C at the N site near the interface of pseudomorphic Al₀.₂₅Ga₀.₇₅N on a GaN(0001) substrate, 4.2 Å into the GaN from its (0001) gallium-face interface with Al₀.₂₅Ga₀.₇₅N (interface 1) by HISS (remark: one site in one model; shallow levels aren't counted) → preferred charge state in the p-type limit (Fermi level at the GaN VBM) 1 e, stable charge state at the CBM of GaN -1 e
(V_N + F) near the interface of polar-oriented GaN with overlying Si₃N₄, 3.9 Å into the GaN from its (0001) gallium-face interface with Si₃N₄ (interface 1) by HSE06 (remark: one site in one model; shallow levels aren't counted) → preferred charge state in the p-type limit (Fermi level at the GaN VBM) 2 e, stable charge state at the CBM of GaN 0.00 e